a-HfO2 slab with 6.7 surface OH per nm², reaction O-H* + HfCl4 → O-HfCl3* + HCl at a full inhibitor layer of 3-hexyne (bound by hexyne + H* → C6H11*; 2.5 per nm²), A = 1.19 nm², P = 10 Pa by transition-state theory on optB88-vdW//r²SCAN+rVV10 (remark: not checked against measurements; includes a rearrangement of the surface; one patch of a glass that a learned potential made; with estimated vibrations) => log10(r_net / s⁻¹) per site at 150 °C, competing reactions neglected 0.3, log10(r_net / s⁻¹) per site at 250 °C, competing reactions neglected 2.3, log10(r_net / s⁻¹) per site at 350 °C, competing reactions neglected 2.0
clean W(110), reaction HfCp(NMe2)3 → C11H22HfN3* + H* (by C-H scission; HfCp(NMe2)3 = (cyclopentadienyl)tris(dimethylamido)hafnium) at a full inhibitor layer of iodoethane (bound by EtI → C2H4* + I* + ½ H2; 2.7 per nm²), less one molecule per cell,, A = 1.48 nm², P = 10 Pa by transition-state theory on r²SCAN+rVV10 (remark: not checked against measurements; an unconfirmed saddle; assumes that the H is carried off; the inhibitors move aside, over an unknown barrier; the reference layer relaxed to a lower form; with estimated vibrations) => log10(r_net / s⁻¹) per site at 150 °C, competing reactions neglected 2.5, log10(r_net / s⁻¹) per site at 250 °C, competing reactions neglected 0.7, log10(r_net / s⁻¹) per site at 350 °C, competing reactions neglected -0.6